Calculated properties

Crystal  System  Method  Remark  Partial charge of the reacting Si atom at the transition state from Bader analysis [e]  Partial charge of the reacting H atom at the transition state from Bader analysis [e]
methylated amorphous SiO2 as a model for SiOCH, with 2.8 Si–CH3 nm⁻² and 1.4 OH nm⁻²  reaction OH* + Hhfac → hfac* + H2O (Hhfac = hexafluoroacetylacetone (enol)), 1.45 nm² cell  r2SCAN+rVV10  one patch of a glass that a learned potential made; the slab may have a lower form  3.35  0.57